Calculations on the point defect V_Se⁰ in Sn3As2Se6 (P-3, No. 147) (33-atom supercell, referenced to the pure elements) with MS0 (remark: doubtful: it includes the strain energy of another functional's geometry) yield a formation energy E_f of 0.89 eV.